Computed values

* rhombohedral InGaMgO4 (No. 160), -0.8% biaxial strain in the (0001) plane: PBEsol0 calculated band gap 4.4 eV
* LuBiC3N6 (R3), +1% biaxial strain in the (0001) plane: HSE06 calculated band gap 4.0 eV
* tetragonal MnRh2Pb4 (No. 123): r2SCAN (remark: not the ground state) calculated band gap 0.0 eV
* cubic chromium monosilicide (CrSi) (No. 198), -1.5% biaxial strain in the (110) plane: r2SCAN calculated band gap 0.0 eV; vs measured: unstrained CrSi (P213): band gap = 0 eV (metallic, no gap)
* trigonal diiron nitride (Fe2N) (No. 164): HSE06 calculated band gap 0.0 eV
* tetragonal LiGa6Al (No. 123), at 10 GPa: LDA calculated band gap 0.0 eV
* orthorhombic Ga4PAsSb2 (No. 38): PBEsol calculated band gap 0.0 eV
* monoclinic FrCsAu6Se4 (No. 12), +2.4% biaxial strain in the (010) plane: TM calculated band gap 2.0 eV
* orthorhombic ReTiSe4 (No. 65): PBEsol calculated band gap 0.0 eV
* TiV2TaSi4 (Pmm2): PBEsol calculated band gap 0.0 eV
* rhombohedral HgWF6 (No. 166): r2SCAN calculated band gap 1.3 eV
* TiSnS2Se2 (Cm), -0.8% uniaxial strain along [010]: HSE06+D3(BJ) calculated band gap 0.0 eV